TiNiCuAl (F-43m) by LDA -> average volume per atom 12.3 A^3/atom
Zr3TiNb2N6 (C2/m) by PBEsol -> longitudinal wave speed c_L in a polycrystal 8.246 km/s, aggregate shear-wave velocity V_S 4.670 km/s, Debye temperature from elastic wave velocities 695.8 K